HISS gives a sheet of O5 P1 V1 (P4/nmm) (2 layers) a computed direct band gap of 4.286 eV and a hole eff. mass (directional harmonic avg.) of 1.483 mₑ.